Calculations on Hf3Rh in Pm-3n with BLYP (remark: doubtful: the cell is unstable against strain in DFT) yield an elastic constant C11 of 170.4 GPa, an elastic constant C12 of 109.3 GPa and an elastic constant C44 of -74.71 GPa.

With MACE-MPA-0 (machine-learned potential), we obtain for Ni3AgCu2Sn2 in R3m an elastic constant C11 of 202.8 GPa, an elastic constant C12 of 103.3 GPa, an elastic constant C13 of 77.77 GPa, an elastic constant C33 of 207.0 GPa and an elastic constant C44 of 14.28 GPa.

Calculations on W<sub>2</sub>HfSe<sub>8</sub> in P-3m1 with PET-OMAD-S+D3(BJ) (machine-learned potential) (remark: doubtful: the cell is unstable against strain in DFT) yield an elastic constant C11 of 56.56 GPa, an elastic constant C12 of 69.20 GPa, an elastic constant C13 of 22.69 GPa, an elastic constant C33 of 30.64 GPa and an elastic constant C44 of 11.71 GPa.

Calculations on Ca2Ir4ZnPb3 in P-4m2 with PET-OMAD-S (machine-learned potential) yield an elastic constant C11 of 112.4 GPa, an elastic constant C12 of 86.44 GPa, an elastic constant C13 of 105.8 GPa, an elastic constant C33 of 170.5 GPa and an elastic constant C44 of -8.32 GPa.